gas-phase reaction SiH2Me2 → SiHMe + CH4 by PBE0-D3(BJ) → ΔH_rxn at 298 K 232.1 kJ mol⁻¹, reaction entropy ΔSr (298 K, 1 bar) 150 J/(mol K)
Si substituting for Ti at the metastable form of the coincidence interface of C54 TiSi2(001) with N-terminated wurtzite AlN(000-1), 1 antisite per 0.79 nm², 4:9 surface-cell coincidence, twist 0.1°, AlN strain 2.5% and 1.9%, axes set so that a < b < c by r²SCAN (remark: not checked against measurements; an idealized interface, with no sites tried inside the AlN; the clean interface may be only metastable; the conductor would break within itself first) → surface segregation energy of an antisite defect in bulk TiSi₂ to the TiSi₂ fracture surface, negative if bound -3.83 eV